Computed values

1. ScPd2Cu (P4/mmm), Co substituting for Cu, 1 in 8: r²SCAN+rVV10 (remark: doubtful) density of states within about 0.4 eV of the Fermi level 0.168 states/eV per atom
2. Mg2SiO4 (I4_1/amd), arsenic on the magnesium site (As_Mg), 1 in 8: PBE0 calculated gap between filled and empty levels 2.406 eV, net spin moment of the cell 1 μB, largest spin moment on one atom 0.344 μB
3. ordered Sb2SSe0.5Te1.5 (Cm): mTASK calculated band gap 0.88 eV
4. CaCuSb (P63/mmc), (11-20) surface, 4.4 Å film: HSE06 calculated smallest direct gap 1.617 eV
5. Ag2CuSnS4 (I-4): r²SCAN+D3(BJ)-ATM density of states within about 0.4 eV of the Fermi level 0.560 states/eV per atom
6. Y4SbAsSe2 (P2/m), neutral As-on-Se antisite (site 1 of 2), 32-atom cell, from the pure elements: HSE06 (remark: doubtful: it includes the strain energy of another functional's geometry) defect formation energy 0.34 eV
7. ordered In0.8Ga0.2As0.8Sb0.2 (Imm2), neutral arsenic vacancy (V_As) (site 2 of 4), 30-atom cell: PBEsol (remark: doubtful) net spin moment of the cell 0.163 μB, largest spin moment on one atom 0.015 μB
8. ScPt2In(110) surface (P4/mmm), 17.0 Å film: PBEsol work function 4.30 eV
9. ScTi4In5 (P4/mmm), (101) surface, 11.9 Å film: PBEsol (remark: doubtful) density of states within about 0.2 eV of the Fermi level 0.877 states/eV per atom, spin polarisation near the Fermi level 14.13 %, largest spin moment on one atom 0.992 μB
10. CoNi2 (Immm), neutral cobalt vacancy (V_Co), 27-atom cell: r2SCAN density of states within about 0.4 eV of the Fermi level 0.971 states/eV per atom, spin polarisation near the Fermi level -70.98 %, net spin moment of the cell 27.95 μB, largest spin moment on one atom 2.083 μB
11. Cs2V5O13 (I4mm), neutral oxygen vacancy (Vac_O) (site 4 of 4), 40-atom cell: PBEsol+U net spin moment of the cell 2 μB, largest spin moment on one atom 0.935 μB
12. Sc2TiRh5B2 (P4/mbm), hafnium on the scandium site (Hf_Sc), 1 in 8: SOGGA density of states within about 0.4 eV of the Fermi level 0.332 states/eV per atom